r2SCAN meta-GGA predicts that Ti at the Σ = 9 (114)[1-10] symmetric tilt grain boundary in bcc W (on W sites, solute coverage 4.69 atoms/nm²) has a shortest titanium-tungsten distance of 2.72 Å, a Ti solute Bader net charge of 1.39 e and an increase in normal expansion over the pure, solute-free grain boundary of 0.02 Å.